Within ωB97M-V//ωB97X-D3(BJ), gaseous HfCl(NMe2)3 (name: chlorotris(dimethylamido)hafnium) (remark: the ion is at best metastable) is found to have a Hf 5d contribution to the orbital occupied by the extra electron at the optimized anion geometry of 61 %, a Hf 6s contribution to the orbital occupied by the extra electron at the optimized anion geometry of 23 %, a fraction of the relaxed anion's excess-electron orbital outside the occupied free-atom shells of 5 % and a root-mean-square (RMS) radius of the orbital occupied by the extra electron in the geometry-optimized anion of 2.0 Å.
Within ωB97M-V//ωB97X-D3(BJ), gaseous HfCpMe (name: (cyclopentadienyl)(methyl)hafnium) is found to have a Hf 5d contribution to the orbital occupied by the extra electron at the optimized anion geometry of 76 %, a C 2p contribution to the orbital occupied by the extra electron at the optimized anion geometry of 12 %, a Hf 6s contribution to the orbital occupied by the extra electron at the optimized anion geometry of 7 % and a root-mean-square (RMS) radius of the orbital occupied by the extra electron in the geometry-optimized anion of 1.9 Å.
Within ωB97M-V//ωB97X-D3(BJ), gaseous HfCl2(OEt) (name: dichloro(ethoxo)hafnium) is found to have a Hf 5d contribution to the orbital occupied by the extra electron at the optimized anion geometry of 48 %, a Hf 6s contribution to the orbital occupied by the extra electron at the optimized anion geometry of 44 %, a fraction of the relaxed anion's excess-electron orbital outside the occupied free-atom shells of 6 % and a root-mean-square (RMS) radius of the orbital occupied by the extra electron in the geometry-optimized anion of 2.1 Å.
Within ωB97M-V//ωB97X-D3(BJ), gaseous HfH2Cl (name: chlorodihydridohafnium) (remark: spin-contaminated) is found to have a Hf 5d contribution to the orbital occupied by the extra electron at the optimized anion geometry of 58 %, a Hf 6s contribution to the orbital occupied by the extra electron at the optimized anion geometry of 31 %, a H 1s contribution to the orbital occupied by the extra electron at the optimized anion geometry of 4 %, a fraction of the relaxed anion's excess-electron orbital outside the occupied free-atom shells of 6 % and a root-mean-square (RMS) radius of the orbital occupied by the extra electron in the geometry-optimized anion of 2.0 Å.